Computed values

With r²SCAN, we obtain for a dilute Ta solute in Co2FeAl (space group Fm-3m) (remark: it replaces Fe) an enthalpy of dissolution per solute atom at saturation of 0.41 eV, a volume change ΔV of 7.9 Å³ per solute atom and an impurity moment μ_imp of -0.2 μ_B.